crystal; system; method; remark; result
amorphous In-Zn oxide (In:Zn = 1:3); "O atom (bonded to 2 In and 2 Zn; 3.30 Å from the defect) at interstitial H (charge -1; as H on metal; nearest metals Zn at 1.7 Å, Zn at 1.8 Å, Zn at 2.4 Å, Zn at 3.0 Å and Zn at 3.3 Å)"; DFT-r2SCAN; "not checked against measurements; a learned potential made the glass; it may ionize in a larger cell; usually not the lowest form at this charge; without the cell's charged background, about 0.2 eV higher per unit of positive charge; with the core hole its sign may differ"; "O 1s XPS binding energy shift (initial-state approximation) referenced to the mean of all O sites in the defect-free film -0.26 eV; O 1s BE shift (initial state only, same atom, defective minus pristine) -0.01 eV"
H-terminated Ge(111) (one H per top Ge atom) with 7.2 H per nm² replaced by Cl; removal of one surface atom as GeCl4(g), 1.25 nm² slab cell; HSE06//r2SCAN+rVV10; "not checked against measurements; an upper bound"; lowest removal energy found among the sites, with any ligands supplied by the surface 4.47 eV
zincblende CdTe; phosphorus–phosphorus complex (P_Te–P_Te), orthorhombic C_2v center, charge q = +1; PBEsol at r2SCAN's lattice; -; length of the defect's P-P bond from a single-k-point calculation in a supercell of 64 sites 2.182 Å
monoclinic HfO2; calcium–nitrogen complex (Ca_Hf–N_O), most stable configuration of each charge state; DFT-r2SCAN; "the supercell may bias an open shell's anisotropy; not checked against measurements"; "lowest of the three principal elastic dipole components, charge +1, Fermi level pinned to the VBM (positive = lattice dilation) 9.2 eV; middle principal elastic dipole moment at charge +1, Fermi level at VBM (sign convention: positive expands the crystal) 14.4 eV; P_max(q = +1, EF = E_VBM), largest eigenvalue of the elastic dipole tensor (positive = expansion) 18.1 eV"